Crystal	System	Theory	Remark	Intrinsic activation energy (adsorbed state to transition state) [eV]	TS energy relative to isolated reactants [eV]
α-cristobalite SiO2(101) with 4.9 single silanols per nm²	reaction O-Zr(C5H5)(NMe2)2* + H2 → O-ZrH(C5H5)(NMe2)* + HNMe2 (co-reactant's ligand exchange; following O-H* + ZrCp(NMe2)3 → O-Zr(C5H5)(NMe2)2* + HNMe2; the grafted Zr is bonded to one O of the surface), 1.63 nm² cell	r2SCAN+rVV10	this method missed its lab check on barriers	0.99	0.90